r2SCAN+rVV10//rev-vdW-DF2 predicts that the dissociation of adsorbed CH3CH(CH3)OH into CH3C(CH3)OH* and H* on Ru(0001) carrying 0.6 p-cymene per nm² (1.59 nm² cell, cymene: p-cymene) (remark: the same calculation in rev-vdW-DF2 missed its lab check on clean surfaces' barriers; the clean surface's cell may differ in width) has an energy of the transition state less that on the clean surface, both relative to the gas of 0.12 eV.